Computed values

formula; symmetry; case; theory; remark; electron effective mass [m_e]; experiment
Zr3Se2S4; P-1, No. 2; -; DFT (PBEsol); doubtful; 0.55; -
Si3Ge3N8; Pm; +2.4% biaxial strain in the (001) plane, other dimensions held; DFT (PBE); -; 0.34; -
cubic BaTiO3; Pm-3m; +1% biaxial strain in the (111) plane; DFT-LDA; -; 0.57; BaTiO3 (P4mm): electron mass = 6.5 m_e (n-type)
LiMnO2 (lithium manganese(III) oxide); P-1, No. 2; -4.5% (001) biaxial strain, out-of-plane dimension fixed; DFT (PBE); -; 1.74; -
lithium tantalum niobium oxide Li2TaNbO6; R3, No. 146; (0001) biaxial strain, ε = -1%; DFT (PBEsol); doubtful; 3.12; -
ordered Sc0.5In0.5N; P4/mmm, No. 123; -; DFT (PBEsol); -; 0.11; -
YSc2Ga3N6; C2; +1.5% biaxial strain in the (010) plane, other dimensions held; DFT (PBEsol); -; 0.47; -
Ga2AlP2As; P3m1, No. 156; -; WC; doubtful; 0.12; -
Ca2HfZrO6; P4/mmm; -; revPBE; -; 0.52; -
AlNbO4 (aluminum niobate); Cmmm, No. 65; -; rSCAN; -; 0.90; -
BaSrHf2O6; Fm-3m; -; r2SCAN meta-GGA; -; 0.48; -
cubic double perovskite BYNO; -; (111) biaxial strain, ε = +2%; LAK; doubtful: the result may have an error that comes from the set-up or the analysis; 0.77; -
orthorhombic lead chloride; -; (010) biaxial strain, ε = +2.4%; rSCAN; doubtful: the k-points may have missed a band edge, or a crossing of bands; 0.83; -
ScNbO4; P-4m2; -; DFT (PBEsol); doubtful; 0.60; -
KH2PO3Te; Cm, No. 8; -1.2% [010] uniaxial strain; SCAN; -; 0.67; -
strontium hafnium titanium oxide Sr3HfTiO7; I4mm, No. 107; (110) biaxial strain, ε = +2%; r2SCAN meta-GGA; -; 0.73; -
AlBN2; Pmm2, No. 25; -; r2SCAN+rVV10; -; 0.47; -
calcite-type gallium borate; -; (10-10) biaxial strain, ε = +1%; DFT-LDA; -; 0.60; -
SnSi6C7; R3m, No. 160; (0001) biaxial strain, ε = -2%; DFT (PBEsol); doubtful: the gap is so narrow that the bands may be inverted; 0.40; -
CsNC; Amm2, No. 38; -; r2SCAN meta-GGA; -; 0.69; -
calcium aluminum hafnium oxide CaAl2HfO6; Imm2, No. 44; +1.2% [100] uniaxial strain; DFT-LDA; -; 1.08; -
LiNiO6Br; P312; -; PW91; -; 1.50; -
magnesium yttrium arsenide Mg3Y2As4; P-43m, No. 215; (001) biaxial strain, ε = +1.5%; RPBE; -; 0.46; -
sodium lithium barium antimonide NaLiBa2Sb2; P-62m, No. 189; -; DFT (PBEsol); -; 0.27; -